First-principles data

When TlCaPO4 (P21/m) is calculated with r2SCAN+rVV10, the nearest neighbours (P–O) is 1.54 Å, the nearest neighbours (Ca–O) is 2.34 Å and the nearest neighbours (Tl–O) is 2.79 Å.

We ran r2SCAN meta-GGA on Ba2MgMoO6 (Fm-3m) and found that its bulk over shear modulus is 1.64, its longitudinal sound speed is 6.30 km/s, its transverse sound speed is 3.65 km/s, its mean sound speed is 4.05 km/s, its Debye temperature is 510 K and its minimum lattice thermal conductivity is 1.3 W/(m K).

We ran r2SCAN meta-GGA on MnRu4Al5 (P4/mmm) and found that its states at the Fermi level is 0.61 per eV per atom.

When Zr6CoAu2 (P-62m) is calculated with r2SCAN meta-GGA, the unscreened plasma energy of free electrons is 3.16 eV, the least unscreened plasma energy over polarisations is 2.38 eV, the lowest plasmon is 14.93 eV, the plasmonic quality −ε1/ε2 at 633 nm is 0.29, the sunlight absorbed by an opaque piece is 39 % and the daylight through a 10 nm film is 24 %.

We ran r2SCAN meta-GGA on LaNi2Sn2 (I4/mmm) and found that its field gradient Vzz (La) is -2.40 ×10²¹ V/m², its field gradient's asymmetry (La) is 0.00, its quadrupole coupling size (La) is 12.0 MHz, its highest NQR line (La) is 2.56 MHz, its field gradient Vzz (Ni) is 0.16 ×10²¹ V/m² and its field gradient's asymmetry (Ni) is 0.00.

We ran r2SCAN meta-GGA on Ca2Pt5Be4 (Fmmm) and found that its interband ε2 (0.5 eV) is 60, its interband ε2 (0.75 eV) is 41, its interband ε2 (1 eV) is 43, its interband ε2 (1.25 eV) is 42, its interband ε2 (1.5 eV) is 33 and its interband ε2 (2 eV) is 15.

We ran r2SCAN meta-GGA on Ca2Bi2O2S3 (C2/m) and found that its electrons per atom (filled shells, S 3p) is 4.9 and its band centre from the valence band top (filled shells, S 3p) is -2.19 eV.

We ran r2SCAN shifted to the HSE06 gap on RhAsP (P21/c) and found that its theoretical onset above band gap is 0.58 eV, its onset of direct absorption at 10 per μm is 1.27 eV, its direct absorption at 589 nm is 32 per μm and its efficiency of an ideal solar cell 0.5 μm thick by direct absorption is 11.0 %.

When Rb3SrCe2O6 (C2/m) is calculated with HSE06 hybrid DFT, the sizes of the largest moments within atomic spheres (Ce) is 0.88 μB.

We ran r2SCAN meta-GGA on Mg4Ag2Ga5 (P2/m) and found that its width of hyperbolic range is 0.00 eV and its mean interband ε2 from 800 to 2500 nm is 71.

We ran r2SCAN meta-GGA on K7Au3O2 (I4/mmm) and found that its mean Bader charge (K) is 0.78 e, its mean Bader charge (Au) is -0.84 e and its mean Bader charge (O) is -1.48 e.

When La6PdTe5 (C2/m) is calculated with r2SCAN+rVV10, the mean Bader charge (La) is 1.51 e, the mean Bader charge (Pd) is -1.98 e and the mean Bader charge (Te) is -1.42 e.